scandium phosphate (ScPO₄) (Cmcm) by r2SCAN => G_VRH 65.43 GPa, isotropic Young's modulus in the Voigt–Reuss–Hill (VRH) scheme 161.9 GPa, VRH Poisson's ratio 0.237, polycrystalline longitudinal sound velocity 7.610 km/s, transverse acoustic velocity vT in polycrystalline form 4.466 km/s, Debye temperature ΘD from the average sound velocity 647.4 K
Ti₈SiGeC₄S₂ (Imm2) by SevenNet-l3i5 (machine-learned potential) => G_VRH 89.41 GPa, isotropic Young's modulus in the Voigt–Reuss–Hill (VRH) scheme 224.9 GPa, highest zone-center phonon frequency of the computed cell 661.5 1/cm, ΔE_mix vs. P-6m2 Ti₄SiC₂S and P-6m2 Ti₄GeC₂S -1.958 meV atom⁻¹, VRH Poisson's ratio 0.258, polycrystalline longitudinal sound velocity 7.523 km/s
Pb₄SeTeS₂ (Cmmm) by r2SCAN => G_VRH 29.11 GPa, isotropic Young's modulus in the Voigt–Reuss–Hill (VRH) scheme 73.41 GPa, VRH Poisson's ratio 0.261, polycrystalline longitudinal sound velocity 3.413 km/s, transverse acoustic velocity vT in polycrystalline form 1.941 km/s, Debye temperature ΘD from the average sound velocity 207.8 K
Cs2K2ZnBi2 (R-3m) by SevenNet-0 (machine-learned potential) => G_VRH 2.08 GPa, isotropic Young's modulus in the Voigt–Reuss–Hill (VRH) scheme 5.63 GPa, elastic tensor component C11 11.02 GPa, elastic tensor component C12 2.80 GPa, elastic tensor component C13 4.01 GPa, elastic tensor component C33 16.16 GPa
Hf₃Zr₄TiN₈ (P3m1) by PET-OMAD-S (machine-learned potential) => G_VRH 145.6 GPa, isotropic Young's modulus in the Voigt–Reuss–Hill (VRH) scheme 362.9 GPa, elastic tensor component C11 443.7 GPa, elastic tensor component C12 150.1 GPa, elastic tensor component C13 122.1 GPa, elastic tensor component C33 472.2 GPa
TaW₄Mo (P-3m1) by PET-OMAD-S (machine-learned potential) => G_VRH 104.5 GPa, isotropic Young's modulus in the Voigt–Reuss–Hill (VRH) scheme 277.7 GPa, elastic tensor component C11 407.0 GPa, elastic tensor component C12 201.7 GPa, elastic tensor component C13 199.8 GPa, elastic tensor component C33 411.8 GPa
SnSiGe₂Se₈ (C2) by HSE06 => G_VRH 11.65 GPa, isotropic Young's modulus in the Voigt–Reuss–Hill (VRH) scheme 28.59 GPa, ΔE_mix vs. C2 SnGe₃Se₈ and C2 SnSi₃Se₈ 1.117 meV atom⁻¹, VRH Poisson's ratio 0.227, polycrystalline longitudinal sound velocity 2.753 km/s, transverse acoustic velocity vT in polycrystalline form 1.636 km/s
CdZn₂STeSe (I2₁2₁2₁) by Stillinger-Weber (force field) => G_VRH 20.11 GPa, isotropic Young's modulus in the Voigt–Reuss–Hill (VRH) scheme 55.68 GPa, highest zone-center phonon frequency of the computed cell 393.8 1/cm, VRH Poisson's ratio 0.385, polycrystalline longitudinal sound velocity 4.375 km/s, transverse acoustic velocity vT in polycrystalline form 1.895 km/s
NbPd₂Al₃ (P4/mmm) by PET-OMat-S (machine-learned potential) => G_VRH 58.98 GPa, isotropic Young's modulus in the Voigt–Reuss–Hill (VRH) scheme 155.9 GPa, elastic tensor component C11 235.6 GPa, elastic tensor component C12 85.32 GPa, elastic tensor component C13 127.0 GPa, elastic tensor component C33 167.0 GPa
Ca₂RuH₆ (Fm-3m) by r2SCAN => G_VRH 44.99 GPa, isotropic Young's modulus in the Voigt–Reuss–Hill (VRH) scheme 108.5 GPa, elastic tensor component C11 132.1 GPa, elastic tensor component C12 26.37 GPa, elastic tensor component C44 40.40 GPa, VRH Poisson's ratio 0.206
PdP₂S₆ (C2) by PET-MAD-S 1.6+D3(BJ) (machine-learned potential) => G_VRH 18.84 GPa, isotropic Young's modulus in the Voigt–Reuss–Hill (VRH) scheme 47.13 GPa, VRH Poisson's ratio 0.251
Sc₃GeTe₂ (C2/c) by PET-OMat-S (machine-learned potential) => G_VRH 36.89 GPa, isotropic Young's modulus in the Voigt–Reuss–Hill (VRH) scheme 93.03 GPa, VRH Poisson's ratio 0.261, polycrystalline longitudinal sound velocity 4.642 km/s, transverse acoustic velocity vT in polycrystalline form 2.640 km/s, Debye temperature ΘD from the average sound velocity 302.1 K
Cd₅SSe₄ (C2/m) by PET-MAD-S 1.6 (machine-learned potential) => G_VRH 31.55 GPa, isotropic Young's modulus in the Voigt–Reuss–Hill (VRH) scheme 81.67 GPa, highest zone-center phonon frequency of the computed cell 207.2 1/cm, VRH Poisson's ratio 0.294, polycrystalline longitudinal sound velocity 4.004 km/s, transverse acoustic velocity vT in polycrystalline form 2.162 km/s
Al₂InSi₃C₃N₃ (P31m) by MACE-MPA-0+D3(BJ) (machine-learned potential) => G_VRH 114.4 GPa, isotropic Young's modulus in the Voigt–Reuss–Hill (VRH) scheme 286.3 GPa, highest zone-center phonon frequency of the computed cell 747.9 1/cm, ΔE_mix vs. P3m1 AlSiCN and P3m1 InSiCN -11.89 meV atom⁻¹, VRH Poisson's ratio 0.251, Vickers hardness predicted by an empirical model 17.27 GPa
V₅MoMn₄ (P4/mmm) by PET-OMat-S (machine-learned potential) => G_VRH 96.09 GPa, isotropic Young's modulus in the Voigt–Reuss–Hill (VRH) scheme 251.2 GPa, elastic tensor component C11 404.4 GPa, elastic tensor component C12 117.3 GPa, elastic tensor component C13 126.0 GPa, elastic tensor component C33 405.1 GPa
Y₆Rh₅Cu (Cmmm) by PET-OMAD-S (machine-learned potential) => G_VRH 32.55 GPa, isotropic Young's modulus in the Voigt–Reuss–Hill (VRH) scheme 88.40 GPa, VRH Poisson's ratio 0.358, polycrystalline longitudinal sound velocity 4.311 km/s, transverse acoustic velocity vT in polycrystalline form 2.029 km/s, Debye temperature ΘD from the average sound velocity 252.8 K
V₃Si₅Ge (C2) by PET-OMat-S (machine-learned potential) => G_VRH 127.7 GPa, isotropic Young's modulus in the Voigt–Reuss–Hill (VRH) scheme 305.6 GPa, highest zone-center phonon frequency of the computed cell 421.6 1/cm, ΔE_mix vs. P6422 VSi₂ and P6422 VGe₂ 17.52 meV atom⁻¹, VRH Poisson's ratio 0.196, polycrystalline longitudinal sound velocity 8.105 km/s
Ag2In3 (C2/m) by MACE-MPA-0 (machine-learned potential) => G_VRH 5.30 GPa, isotropic Young's modulus in the Voigt–Reuss–Hill (VRH) scheme 15.33 GPa, VRH Poisson's ratio 0.447, polycrystalline longitudinal sound velocity 2.578 km/s, transverse acoustic velocity vT in polycrystalline form 0.801 km/s, Debye temperature ΘD from the average sound velocity 96.18 K
Mn₄Co₅Ni (P4/mmm) by PET-OMat-S (machine-learned potential) => G_VRH 78.33 GPa, isotropic Young's modulus in the Voigt–Reuss–Hill (VRH) scheme 203.3 GPa, elastic tensor component C11 229.0 GPa, elastic tensor component C12 141.8 GPa, elastic tensor component C13 137.5 GPa, elastic tensor component C33 215.1 GPa
MnSbTe (P2₁/c) by PET-OMat-S (machine-learned potential) => G_VRH 42.70 GPa, isotropic Young's modulus in the Voigt–Reuss–Hill (VRH) scheme 111.3 GPa, VRH Poisson's ratio 0.303, polycrystalline longitudinal sound velocity 4.383 km/s, transverse acoustic velocity vT in polycrystalline form 2.328 km/s, Debye temperature ΘD from the average sound velocity 279.1 K
NaBaBO₃ (C2/m) by SevenNet-l3i5 (machine-learned potential) => G_VRH 26.83 GPa, isotropic Young's modulus in the Voigt–Reuss–Hill (VRH) scheme 70.60 GPa, VRH Poisson's ratio 0.316, polycrystalline longitudinal sound velocity 4.809 km/s, transverse acoustic velocity vT in polycrystalline form 2.497 km/s, Debye temperature ΘD from the average sound velocity 344.5 K
Sn₂Si₃Ge (P2₁) by MACE-MPA-0 (machine-learned potential) => G_VRH 19.49 GPa, isotropic Young's modulus in the Voigt–Reuss–Hill (VRH) scheme 51.42 GPa, highest zone-center phonon frequency of the computed cell 372.3 1/cm, VRH Poisson's ratio 0.319, Vickers hardness predicted by an empirical model 2.943 GPa, polycrystalline longitudinal sound velocity 3.925 km/s
Pd2Si5GeP4 (P1) by PET-MAD-S 1.6 (machine-learned potential) => G_VRH 61.15 GPa, isotropic Young's modulus in the Voigt–Reuss–Hill (VRH) scheme 153.3 GPa, highest zone-center phonon frequency of the computed cell 480.1 1/cm, ΔE_mix vs. P1 PdSi₃P₂ and P1 PdGe₃P₂ 10.98 meV atom⁻¹, VRH Poisson's ratio 0.254, polycrystalline longitudinal sound velocity 6.515 km/s
BaSr5Pd4Cd4 (C2) by PET-OMat-S (machine-learned potential) => G_VRH 13.41 GPa, isotropic Young's modulus in the Voigt–Reuss–Hill (VRH) scheme 35.46 GPa, highest zone-center phonon frequency of the computed cell 158.8 1/cm, ΔE_mix vs. Immm Ba₃Pd₂Cd₂ and Immm Sr₃Pd₂Cd₂ 4.611 meV atom⁻¹, VRH Poisson's ratio 0.322, polycrystalline longitudinal sound velocity 3.014 km/s
TiIr₂ (Fd-3m) by MACE-MPA-0 (machine-learned potential) => G_VRH 85.49 GPa, isotropic Young's modulus in the Voigt–Reuss–Hill (VRH) scheme 227.8 GPa, elastic tensor component C11 304.6 GPa, elastic tensor component C12 186.8 GPa, elastic tensor component C44 109.7 GPa, highest zone-center phonon frequency of the computed cell 294.8 1/cm
ScTi₂Sb (Cmcm) by PET-MAD-S 1.6 (machine-learned potential) => G_VRH 42.79 GPa, isotropic Young's modulus in the Voigt–Reuss–Hill (VRH) scheme 109.4 GPa, VRH Poisson's ratio 0.279, polycrystalline longitudinal sound velocity 5.103 km/s, transverse acoustic velocity vT in polycrystalline form 2.828 km/s, Debye temperature ΘD from the average sound velocity 343.4 K
Li₄ZrTiO₆ (C2) by SevenNet-l3i5 (machine-learned potential) => G_VRH 59.20 GPa, isotropic Young's modulus in the Voigt–Reuss–Hill (VRH) scheme 150.3 GPa, highest zone-center phonon frequency of the computed cell 693.4 1/cm, ΔE_mix vs. C2/c Li₂TiO₃ and C2/c Li₂ZrO₃ 4.546 meV atom⁻¹, VRH Poisson's ratio 0.270, polycrystalline longitudinal sound velocity 7.069 km/s
La₂Ru₃RhSi₂P₂ (C2) by MACE-MPA-0 (machine-learned potential) => G_VRH 73.85 GPa, isotropic Young's modulus in the Voigt–Reuss–Hill (VRH) scheme 186.2 GPa, highest zone-center phonon frequency of the computed cell 340.1 1/cm, ΔE_mix vs. I4mm LaRu₂SiP and I4mm LaRh₂SiP -5.623 meV atom⁻¹, VRH Poisson's ratio 0.261, polycrystalline longitudinal sound velocity 5.443 km/s
MgZnAg₄Si₂S₈ (Amm2) by PBEsol => G_VRH 19.67 GPa, isotropic Young's modulus in the Voigt–Reuss–Hill (VRH) scheme 53.96 GPa, highest zone-center phonon frequency of the computed cell 503.4 1/cm, median ħω of optical transitions 5.632 eV, ΔE_mix vs. I-42m MgAg₂SiS₄ and I-42m ZnAg₂SiS₄ 3.500 meV atom⁻¹, VRH Poisson's ratio 0.372
TiPdSi (P-62m) by PET-MAD-S 1.6 (machine-learned potential) => G_VRH 83.07 GPa, isotropic Young's modulus in the Voigt–Reuss–Hill (VRH) scheme 214.2 GPa, elastic tensor component C11 282.3 GPa, elastic tensor component C12 102.2 GPa, elastic tensor component C13 133.0 GPa, elastic tensor component C33 228.2 GPa
WCo₄Rh₄ (Cm) by MACE-MPA-0 (machine-learned potential) => G_VRH 115.7 GPa, isotropic Young's modulus in the Voigt–Reuss–Hill (VRH) scheme 298.8 GPa, highest zone-center phonon frequency of the computed cell 230.2 1/cm, VRH Poisson's ratio 0.291, polycrystalline longitudinal sound velocity 5.779 km/s, transverse acoustic velocity vT in polycrystalline form 3.138 km/s
Fe₅Co₆Si (Immm) by PET-OMat-S (machine-learned potential) => G_VRH 77.71 GPa, isotropic Young's modulus in the Voigt–Reuss–Hill (VRH) scheme 200.4 GPa, VRH Poisson's ratio 0.289, polycrystalline longitudinal sound velocity 5.707 km/s, transverse acoustic velocity vT in polycrystalline form 3.106 km/s, Debye temperature ΘD from the average sound velocity 459.0 K